SiBr2I⁻ formation by electron attachment to gas-phase SiHBr2I with loss of a neutral hydrogen atom by PBE0-D3(BJ)//ωB97X-D3(BJ) (remark: not checked against measurements) -> 0 K thermochemical threshold energy 0.41 eV
gaseous Ti(NMe2), name: (dimethylamido)titanium by r2SCAN-D4//ωB97X-D3(BJ) (remark: the doublet is spin-contaminated, so the true gap may differ much; a ground state's spin is unsure) -> change in electronic energy from quartet to doublet 0.42 eV
rutile SnO2, Mg on the Sn site, charge 0, spin 1, about C2v symmetry, nucleus: Sn with 6 O at 2.01 to 2.15 Å, 2.15 Å from the atom with the most spin, mean of 2 alike by PBEsol on HSE06 geometries (remark: not a gapped ground state in this method) -> Voronoi spin population of the atom -0.006 electrons
Cl dopant at the O site of amorphous In-Zn-O with cation ratio In:Zn = 5:1, at an O site originally bonded to In at 2.04 Å, In at 2.11 Å, In at 2.15 Å by r²SCAN (remark: a learned potential made the glass; not checked against measurements; one site in one model) -> reaction energy for filling the oxygen vacancy with ½Cl2 (charge state 0 → +1, Fermi level at the CBM, negative if favorable) -2.69 eV, reaction energy for filling the oxygen vacancy with ½Cl2 (charge state +2 → +1, Fermi level at the CBM, negative if favorable) -1.64 eV
TiN(111) covered by a complete O layer continuing the N sublattice, with H on one third of the O atoms, MoOCl4 adsorbed, 0.93 nm² cell by transition-state theory on optB88-vdW//r2SCAN+rVV10 (remark: not checked against measurements; includes a rearrangement of the surface) -> Arrhenius activation energy for molecular desorption (250 °C) 1.79 eV, log10 k_des (k_des in s⁻¹) for desorption of the intact molecule at 150 °C -3.2, log10 k_des (k_des in s⁻¹) for desorption of the intact molecule at 250 °C 0.9, log10 k_des (k_des in s⁻¹) for desorption of the intact molecule at 350 °C 3.6, log10 k_des (k_des in s⁻¹) for desorption of the intact molecule at 450 °C 5.6
substitutional N on the S site in a freestanding pentagonal PdS2 monolayer by HSE06 (remark: a hybrid suits the metal reservoir poorly; not checked against measurements) -> zero-charge formation energy from gaseous N2 and α-S 2.38 eV
O at an interstitial site in a-InGaZnO4 by HSE06 (remark: a learned potential made the glass; not checked against measurements, and a related check on crystals missed) -> SD of the (0/-2) CTL over sites 0.21 eV, σ[ε(0/-2) − EV] over sites 0.25 eV
Al–Ga co-doped polar o-phase Hf0.5Zr0.5O2 (Pca2_1) with Al on 3.12% and Ga on 3.12% of cation sites, compensated by vacancies on 1.56% of O sites, stress-free, one quasi-random Hf15Zr15AlGaO63 cell by r2SCAN+rVV10 -> Ga effective coordination number 5.7, mean bond distance of Ga to its bonded neighbours 2.005 angstrom, O effective coordination number 3.3, mean bond distance of O to its bonded neighbours 2.117 angstrom
non-crystalline Al2O3, reaction Al-O + HBr → Al-Br + H-O of one molecule with one Al-O bond, at one 1.72 Å bond picked for a low product, with the attacked Al bonded to 4 O, and the leaving O to 3 Al at angles of 127° and 148° to the bond by PBE0-D3(BJ) on r2SCAN+rVV10 geometries (remark: the same calculation in r2SCAN+rVV10 missed its lab check on reaction energies; a learned potential made the glass; other bonds change too; the search is unsure in glasses with a metal; the molecule falls apart with no barrier; the attacked bond doesn't fully break) -> energy change on reaction, starting from the free gas and the gas-free glass (negative when favoured) -0.59 eV
aqueous cleavage of the Si-O bond of Si(CH2NH2)(OH)2-OSiH3 (a cluster model of a low-k film or a silane's monolayer) by F⁻, 3 further explicit waters, etchant at 1 mol/L, an alternative to the lowest path found, associative path by LC-ωPBE-D3(BJ)/SMD//B3LYP-D4 (remark: this method missed its lab check) -> Gibbs free energy barrier at 25 °C (largest rise from the reactants or any preceding minimum) 48.4 kJ mol⁻¹
gaseous MgCl(NH2), name: amidochloromagnesium by B2GP-PLYP-D3(BJ)//ωB97X-D3(BJ) (remark: not checked against measurements) -> vertical ionization potential 9.20 eV, first adiabatic ionization energy 8.92 eV, EA (vertical) 0.16 eV, adiabatic electron affinity 0.60 eV, anion VDE 1.30 eV
bare W(110), reaction MoF6 → MoF5* + F* at a full inhibitor layer of acetylacetone (enol) (bound by Hacac → C5H7O2* + ½ H2; 2.7 per nm²), less one molecule per cell,, 1.48 nm² cell, gas at 10 Pa by transition-state theory on r2SCAN+rVV10 (remark: not checked against measurements; from a constrained structure, not a true saddle; with estimated vibrations) -> lg(r_net / s⁻¹) per site, competing pathways excluded, T = 250 °C 4.2, lg(r_net / s⁻¹) per site, competing pathways excluded, T = 400 °C 4.1, lg(r_net / s⁻¹) per site, competing pathways excluded, T = 550 °C 4.1
polar Pca2₁ phase of ZrO2 with 12.5 cat.% Ce, (111) film at +2% biaxial strain, one quasi-random Zr28Ce4O64 cell by LDA (remark: not checked against measurements) -> calculated band-gap energy (counting any defect levels) 2.01 eV
Al2O3/GaN(0001) interface, O atom (bonded to 2 Al at 1.80 to 1.81 Å and 1 Ga at 2.05 Å; 1.5 Å from the defect's centre; 0.8 Å into the amorphous Al2O3 from the interface at the Ga face (0001) of GaN) at an O vacancy (charge +2; 0.8 Å into the amorphous Al2O3 from the interface at the Ga face (0001) of GaN) in a stack by r2SCAN ΔSCF on HSE06 geometries (remark: atoms' shifts narrowly missed their lab check; one small model of the interface; the glass has partly ordered; includes a wider rearrangement of the stack) -> O 1s BE shift vs. the same atom without the defect 1.71 eV
an N dangling bond (backed by two Ga and one Al) near the interface of SiO2 on the polar faces of Al0.25Ga0.75N, 0.8 Å into the Al0.25Ga0.75N from interface 2, the N face, (000-1), of Al0.25Ga0.75N against SiO2, total charge 0, reaction: N• + H2 → N-H + H by r2SCAN+rVV10 (remark: one path at one site in one model; not checked against measurements) -> reverse reaction barrier 0.69 eV
amorphous In-Ga-Zn-O (In:Ga:Zn = 1:3:2), O atom (bonded to 1 Ga and 2 Zn; 3.33 Å from the defect) at an O vacancy holding one H (charge -1; as H on metal; the missing O was bonded to 1 In, 1 Ga and 1 Zn; nearest metals Zn at 1.5 Å, Ga at 1.6 Å, In at 2.4 Å, Ga at 3.1 Å and Zn at 3.3 Å) by r²SCAN (remark: such values missed their lab check; a learned potential made the glass; the structure isn't a minimum in HSE06; metals trap two of the electrons, and in HSE06 such forms are almost never as stable as charge +1) -> ¹⁷O NMR quadrupolar coupling parameter C_Q 5.49 MHz, electric field gradient asymmetry parameter 0.52
gas-phase reaction AlMe2(OiPr) + NH3 → AlMe(NH2)(OiPr) + CH4 by PBE0-D3(BJ) (remark: not checked against measurements) -> enthalpy change of the reaction at 298 K -88.0 kJ mol⁻¹, reaction entropy at 298 K and 1 bar -14 J/(mol K)
OH⁻ + Pb(OH) fragmentation channel in DEA to gaseous Pb(OH)2 by ωB97M-V//ωB97X-D3(BJ) (remark: not checked against measurements) -> 0 K thermochemical threshold energy 1.66 eV
beta-Ga2O3 (C2/m), Ti on Ga's site next to a vacancy of Ga, charge 0, spin 1, on the Ga site with 4 O at a mean 1.84 Å and the Ga site with 4 O at a mean 1.84 Å, about C2h symmetry, nucleus: O with 4 Ga at 1.88 to 2.10 Å, 2.74 Å from the atom with the most spin, mean of 4 alike by HSE06 -> oxygen-17 hyperfine interaction tensor eigenvalue closest to zero 0.22 MHz, intermediate-magnitude principal value of the ¹⁷O hyperfine tensor 0.23 MHz, ¹⁷O HFC principal value Aii (greatest in magnitude) -6.80 MHz, core contribution to the ¹⁷O Fermi contact term 1.81 MHz
aqueous conversion of [NbO(C2O4)(OH)(H2O)2] (distorted octahedral, singlet, ligand bound by 2 carboxyl O) to [NbO(C2O4)(OH)(H2O)3] (pentagonal bipyramidal, singlet, ligand bound by 2 carboxyl O), balanced by liquid water; ligand, in any protonation state: oxalate by r2SCAN-D4/SMD//B3LYP-D4 with no outer waters (remark: not checked against measurements) -> standard ΔG at 25 °C 6.1 kJ mol⁻¹
gaseous LaCp2(NMe2) by PBE0-D3(BJ) -> permanent electric dipole moment 2.04 D, HOMO level -5.61 eV, calculated HOMO/LUMO gap, ΔEH-L 4.40 eV, E_ZPVE 648.4 kJ mol⁻¹, standard entropy S° at 298 K 526 J/(mol K), wavenumber of the strongest IR-active mode in the harmonic approximation 781 cm^-1
amorphous InZnO_x (In/Zn = 2/1), In atom (neighbours O at 2.09, 2.13, 2.20, 2.30 and 2.48 Å; H at 1.84 Å; nearest metal In at 3.18 Å; 1.84 Å from the defect) at an O vacancy holding one H (charge +1; as H on metal; the missing O was bonded to 4 In; nearest metals In at 2.1 Å, In at 2.2 Å, In at 2.6 Å, In at 3.0 Å and In at 3.5 Å) by r²SCAN (remark: not checked against measurements; a learned potential made the glass; without the cell's charged background, about 0.2 eV higher per unit of positive charge; with the core hole its sign may differ) -> initial-state indium 1s core-electron binding energy minus its mean value in the film without defects 0.22 eV, initial-state In 1s core-level binding energy shift relative to the same atom in the defect-free structure 0.17 eV
gaseous GaFCl, name: chlorofluorogallium by ωB97M-V//ωB97X-D3(BJ) -> proportion of Ga 4s character in the vertically ionised molecular orbital 46 %, proportion of Cl 3p character in the vertically ionised molecular orbital 22 %, proportion of Ga 4p character in the vertically ionised molecular orbital 15 %, proportion of F 2p character in the vertically ionised molecular orbital 10 %, fraction of the orbital vacated by vertical ionization not spanned by the occupied free-atom shells 6 %, rms radius of the hole orbital for vertical ionization 1.8 angstrom
TiN(001)/a-Al2O3/TiN(001) (+5.2 O/nm²), Al atom (bonded to 4 O at 1.72 to 1.92 Å; 2.7 Å from the defect's centre; 5.3 Å into the amorphous Al2O3 from the electrode's outer plane) at an O vacancy (3.8 Å into the amorphous Al2O3 from the electrode's outer plane) in a stack by LAK ΔSCF on r2SCAN geometries (remark: atoms' shifts narrowly missed their lab check; one small model of the interface; the stack has a lower, rebuilt form; the oxide's binding energies are probably too high) -> BE(Al 2p) from the Fermi level after calibration against a single measured line 75.26 eV